Calculated properties

Rb2IrF6 (space group Fm-3m, cubic), neutral Rb vacancy, periodic cell with 36 atoms by optB88-vdW (remark: doubtful: the average over energy may be far from the value at the Fermi level itself, and can even change the other way) => density of states within about 0.4 eV of the Fermi energy 0.570 states/eV per atom, spin polarization near E_F -66.87 %
AuAl (space group Cmcm, orthorhombic) by DFT (LDA) => density of states within about 0.4 eV of the Fermi energy 0.258 states/eV per atom
HfNb5C4 (space group P-1, triclinic), neutral interstitial Nb, periodic cell with 30 atoms by DFT-PBEsol (remark: doubtful: it relaxed to a cell whose proportions differ from the given one's by over 8%) => density of states within about 0.4 eV of the Fermi energy 0.415 states/eV per atom
V2W2CN3 (space group Fmm2), neutral W vacancy, 24-atom cell by DFT-PBEsol => density of states within about 0.4 eV of the Fermi energy 0.336 states/eV per atom, spin polarization near E_F 2.13 %, total magnetic moment per cell 0.363 Bohr magnetons, largest local spin magnetic moment μ_spin 0.111 Bohr magnetons
Co3Si (space group P6_3/mmc, hexagonal), Co-site W, sublattice concentration 1/18 by TM => density of states within about 0.4 eV of the Fermi energy 1.076 states/eV per atom
La3Pd5Si (space group C2/m), Ag substituting for Pd (12-fold site), 1 in 20 by MS-B86bl => density of states within about 0.4 eV of the Fermi energy 0.510 states/eV per atom
bcc tantalum metal, substitutional Sc atom, sublattice concentration 1/32 by HSE12 => density of states within about 0.4 eV of the Fermi energy 1.001 states/eV per atom
Si4CGe3 (space group P-4m2, tetragonal) by SCAN => density of states within about 0.4 eV of the Fermi energy 0.066 states/eV per atom
Ni7SiAl8 (space group Cmmm, orthorhombic), intermediate pair by DFT-r2SCAN => density of states within about 0.4 eV of the Fermi energy 0.315 states/eV per atom, pairwise interaction energy ΔE_int (positive = repulsive) 0.354 eV
NbMoAs4 (space group P2/m, monoclinic) by DFT (LDA) => density of states within about 0.4 eV of the Fermi energy 0.376 states/eV per atom
C40 TiSi2 (space group P6222) by DFT-PBEsol => density of states within about 0.4 eV of the Fermi energy 0.425 states/eV per atom
Sr2Pt6BSb (space group R-3m, rhombohedral), B-site P, sublattice concentration 1/4 by DFT-r2SCAN => density of states within about 0.4 eV of the Fermi energy 0.394 states/eV per atom
LaCr2SiGeC (space group P4mm, tetragonal) by DFT-r2SCAN => density of states within about 0.4 eV of the Fermi energy 0.518 states/eV per atom, spin polarization near E_F -4.34 %, largest local spin magnetic moment μ_spin 1.660 Bohr magnetons
CaRh2P2 (space group I4/mmm, tetragonal), Rh-site Pt, sublattice concentration 1/10 by DFT-PBEsol => density of states within about 0.4 eV of the Fermi energy 0.509 states/eV per atom
Mg5Ga2 (pentamagnesium digallide) (space group C2/c, monoclinic), Ga-site Cd, sublattice concentration 1/8 by DFT-r2SCAN => density of states within about 0.4 eV of the Fermi energy 0.315 states/eV per atom
Mg2Pd4In3 (space group P-3m1, trigonal), neutral antisite Mg on the Pd sublattice (8-fold site), periodic cell with 36 atoms by DFT-PBEsol => density of states within about 0.4 eV of the Fermi energy 0.338 states/eV per atom
Ti4MoSi3 (space group Cmmm, orthorhombic), neutral Si vacancy (next to 1 Mo, 3 Si and 8 Ti), periodic cell with 32 atoms by r2SCAN+D3(BJ) => density of states within about 0.4 eV of the Fermi energy 0.724 states/eV per atom
Hf4MoGe3 (space group C2/c, monoclinic), Ge-site Si (next to 2 Ge and 8 Hf), sublattice concentration 1/12 by r2SCAN+SOC => density of states within about 0.4 eV of the Fermi energy 0.498 states/eV per atom
MgSc2InN (space group P4/mmm), neutral Mg-on-Sc antisite, 30-atom cell by r2SCAN+D3(BJ) => density of states within about 0.4 eV of the Fermi energy 0.246 states/eV per atom
Y3CuAg2 (space group P4/mmm, tetragonal) by vdW-DF3-opt1 (remark: doubtful) => density of states within about 0.4 eV of the Fermi energy 0.780 states/eV per atom
Ir4SeO7 (space group P1, triclinic), two solute atoms far from each other by HSE12s => density of states within about 0.4 eV of the Fermi energy 0.394 states/eV per atom
L21 TiCo2Al, Co-site Pt, sublattice concentration 1/16 by DFT-PBEsol => density of states within about 0.4 eV of the Fermi energy 0.567 states/eV per atom, spin polarization near E_F 36.22 %, total magnetic moment per cell 8.794 Bohr magnetons, largest local spin magnetic moment μ_spin 0.750 Bohr magnetons
RuCuO4 (space group Pnc2, orthorhombic), neutral O vacancy (next to 2 Cu and 1 Ru), periodic cell with 24 atoms by DFT-HSE06 => density of states within about 0.4 eV of the Fermi energy 0.319 states/eV per atom
YAu5 (space group F-43m, cubic), Au-site Ni (6-fold site), 5% Ni doping by r2SCAN+SOC => density of states within about 0.4 eV of the Fermi energy 0.471 states/eV per atom